With PBEsol on HSE06 geometries, we obtain for N on O's site next to a vacancy of O in HfO2 (Pca21) (charge 0, spin 1/2, on the O site with 3 Hf at a mean 2.10 Å and the O site with 4 Hf at a mean 2.18 Å, about C1 symmetry) (remark: the electron may be partly the host's own) a net unpaired spin on all hafnium atoms combined of 0.62 electrons, a net unpaired spin on all nitrogen atoms combined of 0.06 electrons and a net unpaired spin on all oxygen atoms combined of 0.32 electrons.